Calculated properties

* cubic SrF2: optB88-vdW zone-center transverse-optic mode frequency ωTO 216 cm^-1; vs experimental value: zone-centre TO phonon = 223 cm⁻¹
* Ga3SmK3B12S12I [No. 182]: LAK ΔEf -1.0 eV atom⁻¹
* KYbW2O8 [C2/c]: rev-vdW-DF2 total magnetic moment per atom 0.1 μ_B/atom
* trigonal Se [No. 154]: PBE0 cell parameter a 4.846 Å, cell length c 4.876 Å; vs experimental value: a = 4.364, c = 4.959 Å (metallic, hexagonal A8, 298 K)